DFT results

| Formula | Space group | Method | Lightness (L*) | CIE a* | b* (CIELAB color) | CIELAB chroma |
|---|---|---|---|---|---|---|
| hexagonal PdNiLa2P2 | P-6m2 | DFT-r2SCAN | 72 | -7 | 9 | 12 |
| hexagonal In3IrMg2 | P63/mmc | DFT-r2SCAN | 80 | -2 | -4 | 4 |